DFT results

Ca2Au4AgGa3 (P-4m2) was studied in LDA, where its N(E) within ~0.4 eV of EF equals 0.410 states/eV per atom.

A neutral Nb vacancy (site 1 of 3) in Nb3WV2C6 (Pm) (24-atom cell) was studied in HISS, where its N(E) within ~0.4 eV of EF equals 0.286 states/eV per atom.